Computed values

Within DFT-PBEsol, InPt4Ba (F-43m) is found to have a Poisson's ratio (Voigt–Reuss–Hill average) of 0.356, a longitudinal sound speed in the polycrystalline material of 3.748 km/s, a S-wave velocity of the polycrystalline material of 1.774 km/s and a Θ_D (elastic) of 221.9 K.

BiGaMg (F-43m) was studied in DFT-PBEsol (remark: doubtful: two programs disagree under PBEsol), where its Poisson's ratio (Voigt–Reuss–Hill average) equals 0.405.

RuTe2 (Pa-3) was studied in DFT-PBEsol, where its Poisson's ratio (Voigt–Reuss–Hill average) equals 0.238, its longitudinal sound speed in the polycrystalline material equals 5.200 km/s, its S-wave velocity of the polycrystalline material equals 3.047 km/s and its Θ_D (elastic) equals 359.9 K.

Within DFT-PBEsol, TaNaF6 (Fm-3m) is found to have a Poisson's ratio (Voigt–Reuss–Hill average) of 0.318.